Tl₃Mg₂NpSe₆ in C2/m / r2SCAN+rVV10 / electron density of states mass 4.7 m_e / effective density of conduction states at 300 K 2.5e+20 per cm³ / distance to the next conduction band of its spin 0.26 eV / hole mass 1.2 m_e / hole density of states mass 3.2 m_e / effective density of valence states at 300 K 1.4e+20 per cm³
ZnInAlS4 in I-4 / r2SCAN meta-GGA / electron density of states mass 0.27 m_e / effective density of conduction states at 300 K 3.5e+18 per cm³ / distance to the next conduction band 1.18 eV / hole mass 1.9 m_e / hole density of states mass 8.6 m_e / effective density of valence states at 300 K 6.4e+20 per cm³
ScP₅ in P2₁/m / r2SCAN meta-GGA / electron density of states mass 0.70 m_e / effective density of conduction states at 300 K 1.5e+19 per cm³ / distance to the next conduction band 0.50 eV / hole mass 0.80 m_e / hole density of states mass 0.76 m_e / effective density of valence states at 300 K 1.7e+19 per cm³
Ba3NbP3O in Pnma / r2SCAN+rVV10 / electron density of states mass 2.5 m_e / effective density of conduction states at 300 K 9.6e+19 per cm³ / distance to the next conduction band 0.00 eV / hole mass 1.0 m_e / hole density of states mass 1.5 m_e / effective density of valence states at 300 K 4.5e+19 per cm³
CsAcS₂ in R3̄m / r2SCAN+rVV10 / electron density of states mass 1.3 m_e / effective density of conduction states at 300 K 3.6e+19 per cm³ / distance to the next conduction band 2.24 eV / hole mass 1.9 m_e / hole density of states mass 6.7 m_e / effective density of valence states at 300 K 4.3e+20 per cm³
Rb4K2Be2O5 in C2/m / r2SCAN meta-GGA / electron density of states mass 0.42 m_e / effective density of conduction states at 300 K 6.8e+18 per cm³ / distance to the next conduction band 1.84 eV / hole mass 12 m_e / hole density of states mass 8.9 m_e / effective density of valence states at 300 K 6.6e+20 per cm³
MgMnF₄ in Cmmm / r2SCAN+U / electron density of states mass 0.33 m_e / effective density of conduction states at 300 K 4.8e+18 per cm³ / distance to the conduction bottom of the other spin 0.72 eV / hole mass 4.4 m_e / hole density of states mass 11 m_e / effective density of valence states at 300 K 9.7e+20 per cm³
caesium thiocyanate (CsSCN) in Pnma / r2SCAN+rVV10 / electron density of states mass 2.9 m_e / effective density of conduction states at 300 K 1.2e+20 per cm³ / distance to the next conduction band 0.00 eV / hole mass 4.8 m_e / hole density of states mass 12 m_e / effective density of valence states at 300 K 1.1e+21 per cm³
C₅H₉Br₄FeN₂ in P2₁ / r2SCAN+rVV10 / electron density of states mass 13 m_e / effective density of conduction states at 300 K 1.1e+21 per cm³ / distance to the next conduction band of its spin 0.02 eV / hole mass 6.1 m_e / hole density of states mass 8.6 m_e / effective density of valence states at 300 K 6.3e+20 per cm³
CsNaWS4 in P21/m / r2SCAN+rVV10 / electron density of states mass 1.5 m_e / effective density of conduction states at 300 K 4.7e+19 per cm³ / distance to the next conduction band 0.32 eV / hole mass 1.7 m_e / hole density of states mass 3.8 m_e / effective density of valence states at 300 K 1.9e+20 per cm³
simmonsite Na₂LiAlF₆ / r2SCAN meta-GGA / electron density of states mass 0.59 m_e / effective density of conduction states at 300 K 1.1e+19 per cm³ / distance to the next conduction band 2.82 eV / hole mass 15 m_e / hole density of states mass 24 m_e / effective density of valence states at 300 K 3e+21 per cm³
GeVO₄ in I4₁md / r2SCAN+U / electron density of states mass 11 m_e / effective density of conduction states at 300 K 9.2e+20 per cm³ / distance to the next conduction band of its spin 0.11 eV / hole mass 6.3 m_e / hole density of states mass 7.5 m_e / effective density of valence states at 300 K 5.2e+20 per cm³
cubanite (CuFe₂S₃) in Pnma / r2SCAN meta-GGA / electron density of states mass 6.2 m_e / effective density of conduction states at 300 K 3.8e+20 per cm³ / distance to the next conduction band of its spin 0.00 eV / hole mass 1.6 m_e / hole density of states mass 2.9 m_e / effective density of valence states at 300 K 1.2e+20 per cm³
NiTi₂O₅ in Cmcm / r2SCAN+U / electron density of states mass 4.5 m_e / effective density of conduction states at 300 K 2.4e+20 per cm³ / distance to the next conduction band of its spin 0.04 eV / hole mass 2.2 m_e / hole density of states mass 2.4 m_e / effective density of valence states at 300 K 9.4e+19 per cm³
Ba₃Mo₂O₉ in R3̄c / r2SCAN meta-GGA / electron density of states mass 11 m_e / effective density of conduction states at 300 K 9.2e+20 per cm³ / distance to the next conduction band 0.00 eV / hole mass 6.7 m_e / hole density of states mass 6.2 m_e / effective density of valence states at 300 K 3.9e+20 per cm³
NpPu₄O₁₀ in I4/m / r2SCAN meta-GGA / electron density of states mass 5.9 m_e / effective density of conduction states at 300 K 3.6e+20 per cm³ / distance to the next conduction band of its spin 0.00 eV / distance to the conduction bottom of the other spin 0.99 eV / hole density of states mass 15 m_e / effective density of valence states at 300 K 1.5e+21 per cm³
K₃CeBi₂Te₆ in C2/m / r2SCAN+rVV10 / electron density of states mass 6.4 m_e / effective density of conduction states at 300 K 4.1e+20 per cm³ / distance to the next conduction band of its spin 0.00 eV / distance to the conduction bottom of the other spin 0.17 eV / hole density of states mass 19 m_e / effective density of valence states at 300 K 2.1e+21 per cm³
C₉H₁₉AlN₂ in Pmmn / r2SCAN+rVV10 / electron density of states mass 5.2 m_e / effective density of conduction states at 300 K 3e+20 per cm³ / distance to the next conduction band 0.18 eV / hole mass 2.1 m_e / hole density of states mass 2.5 m_e / effective density of valence states at 300 K 9.6e+19 per cm³
Li₂MnF₄ in P4₃22 / r2SCAN+U / electron density of states mass 0.41 m_e / effective density of conduction states at 300 K 6.5e+18 per cm³ / distance to the next conduction band of its spin 1.79 eV / distance to the conduction bottom of the other spin 0.72 eV / hole mass 17 m_e / hole density of states mass 14 m_e
Mg₂BN₂Cl in Pbca / r2SCAN meta-GGA / electron density of states mass 0.41 m_e / effective density of conduction states at 300 K 6.7e+18 per cm³ / distance to the next conduction band 1.48 eV / hole mass 7.1 m_e / hole density of states mass 10 m_e / effective density of valence states at 300 K 8.5e+20 per cm³
arsenenic acid (HAsO₃) in P2₁/c / r2SCAN+rVV10 / electron density of states mass 0.53 m_e / effective density of conduction states at 300 K 9.8e+18 per cm³ / distance to the next conduction band 1.33 eV / hole mass 7.4 m_e / hole density of states mass 11 m_e / effective density of valence states at 300 K 9.6e+20 per cm³
AgIrF7 in Pnma / r2SCAN meta-GGA / electron density of states mass 0.92 m_e / effective density of conduction states at 300 K 2.2e+19 per cm³ / distance to the next conduction band of its spin 0.24 eV / hole mass 4.3 m_e / hole density of states mass 9.0 m_e / effective density of valence states at 300 K 6.7e+20 per cm³
Tb2ZrS5 in Pnma / r2SCAN meta-GGA / electron density of states mass 0.81 m_e / effective density of conduction states at 300 K 1.8e+19 per cm³ / distance to the next conduction band 0.33 eV / hole mass 0.69 m_e / hole density of states mass 0.66 m_e / effective density of valence states at 300 K 1.3e+19 per cm³
TlNb(AsO₄)₂ in P3̄m1 / r2SCAN meta-GGA / electron density of states mass 2.1 m_e / effective density of conduction states at 300 K 7.6e+19 per cm³ / distance to the next conduction band 0.28 eV / hole mass 6.2 m_e / hole density of states mass 9.8 m_e / effective density of valence states at 300 K 7.7e+20 per cm³
Mg3Ga2Se6 in R3 / r2SCAN+rVV10 / electron density of states mass 0.26 m_e / effective density of conduction states at 300 K 3.3e+18 per cm³ / distance to the next conduction band 1.42 eV / hole mass 1.5 m_e / hole density of states mass 4.5 m_e / effective density of valence states at 300 K 2.4e+20 per cm³
CsSi3As3 in Pbam / r2SCAN+rVV10 / electron density of states mass 1.4 m_e / effective density of conduction states at 300 K 4.2e+19 per cm³ / distance to the next conduction band 0.00 eV / hole mass 2.9 m_e / hole density of states mass 5.2 m_e / effective density of valence states at 300 K 2.9e+20 per cm³
MgVSi2O6 in C2/c / r2SCAN+U / electron density of states mass 0.47 m_e / effective density of conduction states at 300 K 8.2e+18 per cm³ / distance to the next conduction band of its spin 0.48 eV / hole density of states mass 29 m_e / effective density of valence states at 300 K 3.9e+21 per cm³ / distance to the next valence band of its spin 0.00 eV
K3BiBr6 in P21/c / r2SCAN+rVV10 / electron density of states mass 2.6 m_e / effective density of conduction states at 300 K 1e+20 per cm³ / distance to the next conduction band 0.00 eV / hole mass 4.9 m_e / hole density of states mass 6.7 m_e / effective density of valence states at 300 K 4.4e+20 per cm³
InSn₂Br₅ in I4/mcm / r2SCAN+rVV10 / electron density of states mass 1.2 m_e / effective density of conduction states at 300 K 3.1e+19 per cm³ / distance to the next conduction band 0.43 eV / hole mass 1.1 m_e / hole density of states mass 4.2 m_e / effective density of valence states at 300 K 2.1e+20 per cm³
silver metaniobate (AgNbO₃) in R3̄ / r2SCAN meta-GGA / electron density of states mass 6.8 m_e / effective density of conduction states at 300 K 4.4e+20 per cm³ / distance to the next conduction band 0.52 eV / hole mass 3.1 m_e / hole density of states mass 9.8 m_e / effective density of valence states at 300 K 7.7e+20 per cm³
Na₃Y₃TcO₈ in R3̄m / r2SCAN meta-GGA / electron density of states mass 5.2 m_e / effective density of conduction states at 300 K 3e+20 per cm³ / distance to the next conduction band of its spin 0.07 eV / hole mass 3.1 m_e / hole density of states mass 4.2 m_e / effective density of valence states at 300 K 2.2e+20 per cm³
RbAt in Fm-3m / r2SCAN+rVV10 / electron density of states mass 0.28 m_e / effective density of conduction states at 300 K 3.8e+18 per cm³ / distance to the next conduction band 2.64 eV / hole mass 2.2 m_e / hole density of states mass 4.0 m_e / effective density of valence states at 300 K 2e+20 per cm³